First-principles data

r2SCAN with spin–orbit coupling gives free carriers (electrons) in orthorhombic BaLaCuSe3 (Cmcm) a Seebeck coefficient S at T = 600 K and doping concentration 1e+18 cm⁻³ of -533 uV/K, a Seebeck coefficient S at T = 600 K and doping concentration 1e+19 cm⁻³ of -337 uV/K, a Seebeck coefficient S at T = 600 K and doping concentration 1e+20 cm⁻³ of -154 uV/K and a Seebeck coefficient S at T = 600 K and doping concentration 1e+21 cm⁻³ of -41 uV/K. PBEsol with spin–orbit coupling predicts that orthorhombic LaSn (Cmcm) has a temperature coefficient of resistance (TCR) at room temperature of 0.35 % per K, an electrical resistivity at 77 K of 10 micro-ohm cm, a ρ_wire (8 nm, 300 K, best of three axes) of 39 micro-ohm cm, an electronic mean free path λ at room temperature weighted by contribution to the current of 5.0 nm, a Drude relaxation time at room temperature of 12 fs and an electronic thermal conductivity from the Wiedemann–Franz law at room temperature of 14 W/(m K). r²SCAN gives tetragonal LaZn2PN4 (I-42m) (at 600 K) a lattice thermal conductivity κ_L of 4.1 W/(m K), an isotopically pure κ_ph of 4.1 W/(m K), a lattice thermal conductivity at a grain size of 100 nm of 3.0 W/(m K), a phonon thermal diffusivity of 1.3 mm²/s, an isochoric volumetric heat capacity of 3.13 MJ/(m³ K) and a heat-capacity-weighted anharmonic phonon linewidth as a percentage of frequency of 3.6. r2SCAN+U gives cubic cerium monoxide (CeO) (Fm-3m) a V/N of 16 Å³/atom.